DFT results

Compound, Space group, Theory, Static index of refraction (electronic only), Electronic part of the relative permittivity (εel), RI at 589 nm, Zero-frequency electronic birefringence Δn(0), 589 nm birefringence, V-number
triclinic C16H11BrCl2O2, "P-1, #2", r2SCAN+rVV10 shifted to the HSE06 gap, 1.87, 3.48, 1.96, 0.384, 0.499, 10